Simulation summary

BaUSi2O8 in Cmcm, #63 by DFT-r2SCAN → volume 15 Å³/atom
melilite-type Ca2CoSi2O7 by r2SCAN+U (remark: has imaginary modes) → most imaginary phonon frequency -29 cm-1, highest phonon frequency 1085 cm-1, highest longitudinal phonon frequency at gamma 1080 cm-1